First-principles data

r²SCAN predicts that In2Al2P3Sb (space group Amm2, no. 38) has a formation energy of -0.4 eV/atom.